Simulation summary

Formula & System & Method & Remark & Result \\
\hline
atomic H adsorbed on Al/Rh-terminated RhAl(110) precovered with 8.9 CH3 per nm² & 1.01 nm² surface supercell & rev-vdW-DF2 & - & nearest surface Rh distance from adsorbate H 1.73 angstrom; nearest surface Al distance from adsorbate H 1.92 angstrom \\
H adatom on Rh(211) precovered with 5.6 O atoms per nm² & 1.07 nm² surface supercell & rev-vdW-DF2 & the search may have missed a lower arrangement of the layer & nearest surface Rh distance from adsorbate H 1.73 angstrom \\